First-principles data

amorphous InGaZnO4 (cooled at 3 K/ps), O atom (bonded to 1 In, 1 Ga and 2 Zn; 3.83 Å from the defect) at an O vacancy holding one H (charge -1; as H on metal; the missing O was bonded to 2 In, 1 Ga and 1 Zn; nearest metals In at 1.3 Å, In at 2.1 Å, Ga at 2.3 Å, Zn at 2.7 Å and Ga at 3.4 Å) by HSE06 on r2SCAN geometries (remark: such values missed their lab check; a learned potential made the glass; metals trap two of the electrons, and in HSE06 such forms are almost never as stable as charge +1) => C_Q(¹⁷O) -2.82 MHz